We ran rVV10 on CdSnO3 in C2/m and found that its bulk modulus is 91 GPa. Experimentally, CdSnO3 (phase not stated) has a bulk modulus of 185 GPa.
When Mg3Sr in Fm-3m is calculated with PET-OMAD-S (machine-learned potential), the bulk modulus is 27 GPa.
We ran optPBE-vdW on CaMg₂Zn₃ in P4/mmm, No. 123 and found that its bulk modulus is 42 GPa.
When K₂NaP in F4̄3m, No. 216 is calculated with MACE-MPA-0 (machine-learned potential), the bulk modulus is 23 GPa.